At the harmonic transition-state theory on RPBE//rev-vdW-DF2 level, the surface reaction CF3C(O)CC(CF3)O_ads → CF2C(O)CC(CF3)O_ads + F_ads on single-crystal Rh(100) shows a log₁₀ of the forward rate constant kf (s⁻¹) at 200 °C of 1.1, a log₁₀ of the forward rate constant kf (s⁻¹) at 300 °C of 3.2, a log₁₀ of the forward rate constant kf (s⁻¹) at 400 °C of 4.7 and a log₁₀(k_−1/s⁻¹), reverse step, per site with θ = 1 for each reacting adsorbate, T = 300 °C of 4.2. According to HSE06 ΔSCF on r2SCAN+rVV10 geometries, a Hf atom (bonded to 4 Cl, and to F of the surface) of intact adsorbed HfCl4 on β-phase Si3N4(0001) with F and NH densities of 6.0 and 6.0 per nm² (surface coverage 0.67 nm⁻²) (remark: not checked against measurements; less sure for a transition metal in a compound) has a XPS chemical shift of Hf 4f7/2 vs. Hf bonded to 4 Cl in HfCl4(g) of -1.10 eV. According to HSE06 hybrid DFT, the (Li_Ga + S_O) complex in β-Ga2O3 (ground-state configuration in each charge state) (remark: not checked against measurements) has a (0/2-) thermodynamic transition level above the valence band edge of 2.54 eV, a pressure coefficient of the (0/-2) charge transition level with respect to the valence band edge of 8 meV/GPa and a linear pressure coefficient of E_CBM − ε(0/-2) of 38 meV/GPa. According to DFT (PBEsol), the band of the C-H stretch of CH bonded to three Si (one mode per cell) at the reacting site after the step AsH3(g) → AsH2* + H* (at the two atoms of one dimer (bare Si and bare C)) on (2×1) reconstruction of clean Si(001) (2.4 nm² surface cell) (remark: the product may have lower forms) has an ω_harm of 2953 cm-1.